First-principles data

| Compound | Space group | Functional | Magnitude of the longitudinal piezoelectric coefficient d33 along c [pC/N] |
|---|---|---|---|
| LuGaO3 | P63cm, no. 185 | r2SCAN, for one domain at 0 K | 0.5 |
| indium tellurate (In2TeO6) | P321, no. 150 | r2SCAN, for one domain at 0 K | 0.0 |